Simulation summary

Q: What does r²SCAN give for a (11-20)-oriented slab of CrMgRbBr6 (about 10 Å thick, with iodine in place of the outermost bromine)?
A: The calculated electronic band gap is 0.91 eV.

Q: What does PBE0 give for K7NaO4 (Imm2) (remark: doubtful: it includes the strain energy of another functional's geometry)?
A: The alloy formation enthalpy from the P42/mnm parent compounds K2O and Na2O is 12.61 meV per atom.

Task: estimate the optB88-vdW result for Cd3ZnTe2Se2 (C2) (remark: doubtful: it includes the strain energy of another functional's geometry).
Answer: formation energy per atom -0.50 eV atom⁻¹

Q: What does LC-ωPBE give for antimony replacing cadmium (site 3 of 3) in ordered CdS0.25Te0.75 (Pmn21) (on 1 of 16 sublattice sites)?
A: The calculated E_gap (HOMO-LUMO) is 5.542 eV, the net magnetic moment of the simulation cell (spin only) is 1 μB and the largest atomic spin magnetic moment is 0.537 μB.

Task: estimate the HSEsol result for the (010) facet of Ti2V2O7 (P-1) (5.0 Å thick layer).
Answer: ionization energy 6.27 eV

Task: estimate the LDA result for a (100)-oriented slab of Pt8Ti (roughly 8 angstroms thick).
Answer: workfunction 5.62 eV

Task: estimate the BEEF-vdW result for phosphorus replacing oxygen in Cu2BaO2 (I41/amd) (on 1 of 12 sublattice sites).
Answer: net magnetic moment of the simulation cell (spin only) 1.003 μB and largest atomic spin magnetic moment 0.200 μB

Q: What does r²SCAN+rVV10 give for Mo substituting for V (site 1 of 4) in V2O3F3 (P1) (1 in 12)?
A: The net magnetic moment of the simulation cell (spin only) is 7 μB and the largest atomic spin magnetic moment is 0.771 μB.

Q: What does r²SCAN give for the neutral germanium self-interstitial in Al4Au3La2Ge (P-4m2) (30-atom simulation cell)?
A: The D(E) averaged from about 0.4 eV below to about 0.4 eV above EF is 0.295 states/eV per atom.

Q: What does HISS give for AlGa4P3As2 (Cm)?
A: The calculated largest gap near EF is 2.385 eV and the calculated E_gap (HOMO-LUMO) is 2.385 eV.

Task: estimate the r²SCAN+D4 result for the (010) surface of Ga4N2PAs (Cm) (8.8 Å film) (remark: doubtful: it includes the strain energy of another functional's geometry).
Answer: surface energy σ 0.36 J/m²

Q: What does HSE give for Cd substituting for Ge in chalcopyrite ZnGeP2 (I-42d) (1 in 8) (remark: doubtful: it includes the strain energy of another functional's geometry)?
A: The substitution energy E_sub is 2.19 eV.

Q: What does r²SCAN give for Sn2ZrHfS8 (I-4m2)?
A: The hole eff. mass (directional harmonic avg.) is 0.896 m₀.

Q: What does r²SCAN+D3(BJ) give for a neutral Se vacancy (site 3 of 7) in Ti2Sn2SSe7 (P3m1) (36-atom cell)?
A: The calculated largest gap near EF is 0.201 eV and the calculated E_gap (HOMO-LUMO) is 0.201 eV.

Q: What does GGA-PBEsol give for the (100) facet of SnGaAg2Ba (P4/nmm) (9.5 Å thick layer)?
A: The calculated electronic band gap is 0.00 eV.

Q: What does HSE give for Ca4Ag4BiSb3 (Pm)?
A: The formation energy per atom is -0.76 eV atom⁻¹.

Task: estimate the GGA-PBEsol result for the (11-20) facet of InSc4C2S (P-6m2) (5.0 Å thick layer).
Answer: D(E) averaged from about 0.2 eV below to about 0.2 eV above EF 0.454 states/eV per atom

Q: What does HSE06+BSE give for SrC2 (C2/m)?
A: The EB of the lowest-lying direct exciton is 0.877 eV and the index of refraction n at a wavelength of 589 nm accounting for electron-hole attraction is 1.950.

Task: estimate the MACE-MPA-0 (machine-learned potential) result for the (001) facet of AlCu5Pt4 (P-1) (11.5 Å thick layer).
Answer: surface energy σ 1.57 J/m²

Task: estimate the r²SCAN+D3(BJ) result for a sheet of VSn4Se10 (C2/m) (1 layer).
Answer: D(E) averaged from about 0.2 eV below to about 0.2 eV above EF 0.134 states/eV per atom, electron spin polarization in an energy window around EF 86.18 % and largest atomic spin magnetic moment 1.268 μB

Task: estimate the HISS result for the (100) surface of Mn2Ga5 (P4/mbm) (13.0 Å film) (remark: doubtful: it includes the strain energy of another functional's geometry).
Answer: surface energy σ 0.79 J/m²

Task: estimate the HSE result for the (100) surface of Ga3Al2P5 (C2) (8.6 Å film).
Answer: ionization energy 5.15 eV

Q: What does GGA-PBEsol give for lithium replacing iron (next to 8 Fe) in Fe11Si5 (Pm-3m) (on 1 of 22 sublattice sites)?
A: The substitution energy E_sub is 0.13 eV.

Task: estimate the GGA-PBEsol result for the neutral oxygen self-interstitial in Fe2NbSr3O9 (P-3m1) (vs. pure elements, 45 atoms/cell).
Answer: E_form 1.53 eV

Q: What does r²SCAN+D3(BJ) give for an atomically thin sheet of ordered GaSe0.75S0.25 (Cm) (1-layer) (remark: doubtful)?
A: The EA is 3.64 eV.

Q: What does PBEsol+DMFT give for the (110) facet of MoCuO4 (Cmcm) (9.6 Å thick layer)?
A: The largest long-lived d-shell local moment in the paramagnetic state is 0.393 μB and the largest instantaneous d-shell magnetic moment is 1.599 μB.

Task: estimate the SOGGA result for Pd2Ni (Immm).
Answer: D(E) averaged from about 0.2 eV below to about 0.2 eV above EF 1.623 states/eV per atom, mean magnitude of the group velocity on the Fermi surface 2.566 10⁵ m/s, electron spin polarization in an energy window around EF -73.06 % and largest atomic spin magnetic moment 0.876 μB

Task: estimate the r²SCAN result for the (110) surface of TiMoGe4 (F222) (6.4 Å film).
Answer: average nearest-neighbor distance 2.513 Å, film thickness measured between the outermost atomic centers 6.130 Å and smallest interatomic separation 2.481 Å

Task: estimate the MGGAC result for lead replacing antimony in half-Heusler RuZrSb (25% Pb doping).
Answer: D(E) averaged from about 0.4 eV below to about 0.4 eV above EF 1.109 states/eV per atom

Task: estimate the EV93 result for TiIrO4 (Pmn21).
Answer: D(E) averaged from about 0.4 eV below to about 0.4 eV above EF 0.323 states/eV per atom

Q: What does GGA-PBEsol give for the (100) surface of Sn2Ge3SeTe4 (Imm2) (4.2 Å film)?
A: The surface energy σ is 0.25 J/m².

Q: What does HSE give for indium replacing zinc in Zn2Ni6N (P4/mmm) (on 1 of 8 sublattice sites)?
A: The substitution energy E_sub is 0.11 eV.